{"formula": "ordered PdTeSe0.5S0.5", "sg": "Pm", "xc": "MS1", "formation energy [eV/atom]": -0.32}
{"formula": "NaLiSrSiO4", "sg": "I-4", "case": "-3% biaxial strain in the (001) plane", "xc": "r2SCAN+D4", "static dielectric constant": 8.4}
{"formula": "C1 In2 La1 Ru2", "sg": "P4/mmm", "xc": "PET-OMAD-S (machine-learned potential)", "shear modulus (Hill average) [GPa]": 77.66, "Young's modulus (Hill average) [GPa]": 195.8, "elastic constant C11 [GPa]": 268.6, "elastic constant C12 [GPa]": 108.1, "elastic constant C13 [GPa]": 84.33, "elastic constant C33 [GPa]": 174.4}
{"formula": "Ni5 Zr1", "sg": "Cmmm", "xc": "hybrid DFT (HSE06)", "lowest optical phonon at the zone centre (negative if imaginary) [cm⁻¹]": 133.9}
{"formula": "Cd2PbS2Te", "sg": "P3m1", "xc": "MS1", "volume [Å³/atom]": 32.2}
{"formula": "CdHgSe2", "sg": "R3m", "xc": "vdW-DF2", "volume [Å³/atom]": 33.2}
{"formula": "gamma-elemental nitrogen", "case": "external pressure of 2 GPa", "xc": "PBEsol+D3(BJ)", "lowest optical phonon at the zone centre (negative if imaginary) [cm⁻¹]": 68.05}
{"formula": "Hf1 Li1 Rh1 Si1", "sg": "F-43m", "xc": "DFT (r2SCAN)", "volume [Å³/atom]": 14.3}
{"formula": "C2 Mn2 Sr1", "sg": "I4/mmm", "xc": "DFT (r2SCAN)", "calculated band gap [eV]": 0.00}
{"formula": "Cs1 Ir1 Te2", "sg": "P6_3/mmc", "xc": "DFT-PBEsol", "lowest optical phonon at the zone centre (negative if imaginary) [cm⁻¹]": 26.39}
{"formula": "Nb4 Pt1", "sg": "Fmmm", "xc": "WC", "calculated band gap [eV]": 0.00}
{"formula": "Nb1 Si2 Ti1", "sg": "Pmc2_1", "xc": "TPSS", "density of states within about 0.2 eV of the Fermi level [states/eV per atom]": 0.554}